Computed values

## (101) surface of α-cristobalite SiO2 with 4.9 Q³ silanols per nm², reaction O-AlMe2* + glycol → O-AlMe(OCH2CH2OH)* + CH4 (co-reactant's ligand exchange; following O-H* + AlMe3 → O-AlMe2* + CH4; the grafted Al is bonded to one O and one OH of the surface), computational cell spanning 1.63 nm^2
transition-state theory on rev-vdW-DF2//r2SCAN+rVV10 results
remark: r2SCAN+rVV10 missed its lab check on barriers
lg(k/s⁻¹) for passage over the barrier from the adsorbed state at 100 °C: 3.4
lg(k/s⁻¹) for passage over the barrier from the adsorbed state at 200 °C: 5.1
lg(k/s⁻¹) for passage over the barrier from the adsorbed state at 300 °C: 6.3
lg(k/s⁻¹) for passage over the barrier from the adsorbed state at 400 °C: 7.1

## sapphire (aluminium oxide), N–Hf defect pair (N_O–Hf_Al), charge -1, spin 1/2, about C1 symmetry, nucleus: Al with 6 O at 1.81 to 1.99 Å, 3.58 Å from the atom with the most spin
hybrid DFT (HSE06) results
²⁷Al CQ: -4.33 MHz
quadrupolar asymmetry parameter ηQ: 0.51
site spin magnetisation (Voronoi-cell integration): 0.004 electrons
local s-channel spin population (PAW-sphere projection): 0.002 electrons
local p-channel spin population (PAW-sphere projection): 0.001 electrons
Nd↑ − Nd↓ in the atom's PAW sphere: 0.001 electrons

## CuZn [Pm-3m], (110) surface, 16.5 Å slab, relaxed in the 1×1 cell, cut between atomic planes 2.06 Å apart, with Cu and Zn outermost on both sides
DFT (r2SCAN) results
work function φ: 4.81 eV

## C diffusion into the stepped Rh(211) surface, carbon coverage 1.4 nm⁻², from the most favorable site on the surface to the most favorable one at most 2.15 Å beneath it
r2SCAN+rVV10 + harmonic transition-state theory on rescaled rev-vdW-DF2 geometries and vibrations results
remark: the same calculation in rev-vdW-DF2 missed its lab check; the slab may have a lower magnetic state
rate constant at 200 °C expressed as log₁₀(k/s⁻¹): -3.7
rate constant at 300 °C expressed as log₁₀(k/s⁻¹): -0.8
rate constant at 400 °C expressed as log₁₀(k/s⁻¹): 1.2

## elemental tantalum (Ta) [Im-3m], Mg randomly substituted for Ta, c = 12.0/100 per lattice site, no phonons, direction-averaged
LDA + Kubo-Greenwood on PBEsol geometries results
ρ0: 55.4 micro-ohm cm
residual resistivity per unit defect concentration: 4.6 μΩ cm per % of sites

## NH2/NH-terminated β-Si3N4(0001) (6.0 and 6.0 nm⁻², respectively), etch step (*N)SiF3 + HF(g) → *NH + SiF4(g) (HF breaking the last Si-N back bond; once the site has reacted with 2 HF; the site also has a dative bond), in-plane supercell area: 1.50 nm2
HSE06-D3(BJ)//r2SCAN+rVV10 results
remark: not checked against measurements; other bonds change too; the reference surface relaxed to a lower form
pre-reaction adsorption energy, negative for a bound state: -0.69 eV
net reaction energy including product desorption, relative to the separated reactants: -0.49 eV

## a-HfAl2O5, reaction Hf-O + HCl → Hf-Cl + H-O of one molecule with one Hf-O bond, one representative site: d(Hf–O) = 2.27 Å, attacked Hf neighbors 7 O, leaving O neighbors 3 Al + 1 Hf, ∠Hf–O–X = 79°, 100°, 125° from this bond
r2SCAN+rVV10 results
remark: this method missed its lab check on reaction energies; a learned potential made the glass; other bonds change too; the search is unsure in glasses with a metal; the molecule falls apart with no barrier
reaction energy ΔE referenced to the isolated molecule and the bare glass, negative if favorable: 1.32 eV

## Mo(110), with half a layer of O in threefold hollows (2×1), then modified (added Cl: 7.2 per nm²), recoil ejection of Cl from the surface, single trajectory, topmost Cl bonded to 3 Mo atoms of the slab and given 3.317 eV of kinetic energy along the outward normal, 1.12 nm² supercell, T = 0 K
r2SCAN molecular dynamics results
remark: the fragment may still share charge with the slab where its flight was stopped
net upward shift of the chlorine atom 13.99 fs into the trajectory: 0.57 Å
net upward shift of the chlorine atom 26.3 fs into the trajectory: 1.02 Å
net upward shift of the chlorine atom 43.5 fs into the trajectory: 1.54 Å
net upward shift of the chlorine atom 64.5 fs into the trajectory: 2.06 Å
net upward shift of the chlorine atom 85.5 fs into the trajectory: 2.51 Å

## BP (F-43m) with 6.25% of the P atoms replaced by Ge (2.7×10²¹ cm⁻³), periodically repeated neutral dopants, lattice constants fixed at the undoped r2SCAN values, no SOC
DFT (r2SCAN) results
remark: the same calculation in HSE06 missed its lab check
computed band-gap change ΔEg for jellium hole doping of the pure host to the same carrier concentration: 0.039 eV
m*h,opt of the undoped host at matched carrier density with jellium compensation: 0.448 m0
unscreened plasma energy of the undoped host at the same hole concentration with a jellium background: 2.87 eV

## gas-phase ligand-exchange reaction MoO2I2 + BCl3 → MoO2ClI + BCl2I
CCSD(T)//ωB97X-D3(BJ) results
remark: not checked against measurements; a lower saddle may exist; its basis overbinds saddles with such heavy atoms, so the barrier is probably too low
TS enthalpy at 298 K relative to separated reactants (singlet pathway, step 1 of 2): 34.3 kJ mol⁻¹

## reaction 2 Hf(N(CH3)2)4(g) + SiHCl3(g) → Hf2Si(s) + 8 CH3NCH2(g) + 3 H2(g) + 3 HCl(g)
optB88-vdW//rev-vdW-DF2 results
remark: this method missed its lab check, putting depositions too far uphill
ΔE_rxn (electronic): 13.94 eV
reaction free energy at 200 °C with each gas at 1 bar: 5.26 eV
reaction free energy at 300 °C with each gas at 1 bar: 3.73 eV
reaction free energy at 400 °C with each gas at 1 bar: 2.20 eV

## bixbyite In2O3 [Ia-3], C on O's site next to F on O's site, charge 0, spin 1/2, about C1 symmetry, nucleus: O with 4 In at 2.13 to 2.22 Å, 3.42 Å from the atom with the most spin
hybrid DFT (HSE06) results
remark: this charge is never the stable one
¹⁷O principal hyperfine coupling constant (smallest in magnitude): -5.72 MHz
¹⁷O HFC principal value Aii (second largest in magnitude): -5.76 MHz
¹⁷O principal hyperfine coupling constant (largest in magnitude): -20.6 MHz
core-polarization contribution to the ¹⁷O isotropic hyperfine coupling constant: 4.06 MHz